RbKCaH4 (I4mm), (100) surface, 4.4 Å film | DFT (PBEsol) | E_vac − E_CBM 0.8 eV
rhombohedral BaThSb2 (#166), (11-20) surface, 11.5 Å slab | HISS | E_vac − E_CBM 3.3 eV
monoclinic lead(IV) oxide (PbO2) (#12), (110) surface, 8.8 Å slab | HISS | E_vac − E_CBM 6.5 eV
orthorhombic perovskite scandium aluminate, (100) surface, 10.4 Å slab | DFT (r2SCAN) | E_vac − E_CBM 2.9 eV
orthorhombic CsHg2GaTe4 (#23), (001) surface, 4.7 Å slab | DFT (r2SCAN) | E_vac − E_CBM 3.0 eV
monoclinic Cs2PbSbH (#11), (010) surface, 9.3 Å slab | DFT (r2SCAN) | E_vac − E_CBM 2.4 eV
orthorhombic K2AuAgO4 (#38), (010) surface, 6.4 Å slab | HSEsol | E_vac − E_CBM 3.5 eV
orthorhombic Ag2SnSTe2 (#36), (100) surface, 13.2 Å slab | rev-vdW-DF2 | E_vac − E_CBM 4.6 eV
Sr2CdO3 (P-3m1), (10-10) surface, 12.3 Å film | hybrid DFT (HSE06) | E_vac − E_CBM 2.0 eV
InAl4As4Sb (R3m), (11-20) surface, 8.3 Å film | rev-vdW-DF2 | E_vac − E_CBM 4.3 eV
rhombohedral LiAuH2 (#166), (11-20) surface, 7.8 Å slab | HSE12 | E_vac − E_CBM 3.3 eV
monoclinic In3Al2P5 (#8), (010) surface, 4.0 Å slab | HSEsol | E_vac − E_CBM 3.5 eV
MgGaAs (C2), (001) surface, 22.5 Å film | rMGGAC | E_vac − E_CBM 2.8 eV
ferropseudobrookite (iron dititanate), (001) surface, 10.0 Å slab | hybrid DFT (HSE06) | E_vac − E_CBM 3.0 eV
orthorhombic Cd5S3Te2 (#44), (100) surface, 6.5 Å slab | HISS | E_vac − E_CBM 3.6 eV
C3NH5Br, iodine dopant on a bromine site in a sheet, 25% I-doped | DFT (r2SCAN) (remark: doubtful) | E_vac − E_CBM 2.9 eV
Cs3ReO4 (I-42m), (100) surface, 13.4 Å film | hybrid DFT (HSE06) | E_vac − E_CBM 1.4 eV
tetragonal Zr2Pt2GaBi (#122), (110) surface, 8.9 Å slab | DFT (r2SCAN) | E_vac − E_CBM 3.9 eV
Mg2CuAs2O8 (P-1), (001) surface, 6.2 Å film | DFT (PBEsol) | E_vac − E_CBM 6.2 eV
hexagonal LiSrP (#194), (11-20) surface, 6.5 Å slab | hybrid DFT (HSE06) | E_vac − E_CBM 2.7 eV
monoclinic Cs2Li3Br5 (#12), (010) surface, 8.7 Å slab | DFT (r2SCAN) | E_vac − E_CBM 1.3 eV
AuPS2, two-dimensional crystal | DFT (r2SCAN) (remark: doubtful) | E_vac − E_CBM 4.0 eV
monoclinic AgVF6 (#12), (100) surface, 3.9 Å slab | hybrid DFT (HSE06) | E_vac − E_CBM 6.3 eV
Pb7S3Se4 (C2/m), (100) surface, 8.6 Å film | DFT (PBEsol) | E_vac − E_CBM 4.1 eV
Ga3SeS2, two-dimensional crystal | DFT (PBEsol) (remark: doubtful) | E_vac − E_CBM 3.7 eV
rhombohedral strontium uranate, (11-20) surface, 7.8 Å slab | MVS | E_vac − E_CBM 2.8 eV
tetragonal Mg3SnSe4 (#121), (100) surface, 6.1 Å slab | r²SCAN+D3(BJ) | E_vac − E_CBM 4.1 eV
rhombohedral Sr2SbBr (#166), (11-20) surface, 9.5 Å slab | hybrid DFT (HSE06) | E_vac − E_CBM 2.6 eV
Sr4SbBr5 (C2/m), (010) surface, 4.6 Å film | DFT (r2SCAN) | E_vac − E_CBM 2.3 eV
In4S2Se3Te, neutral tellurium on the sulfur site (site 1 of 2) in a sheet, simulation box of 20 atoms | DFT (r2SCAN) (remark: doubtful) | E_vac − E_CBM 5.4 eV
monoclinic Mg6S5Se (#12), (010) surface, 16.6 Å slab | WC | E_vac − E_CBM 3.3 eV
PtGeS (Pca21), (100) surface, 11.7 Å film | DFT (PBEsol) | E_vac − E_CBM 4.9 eV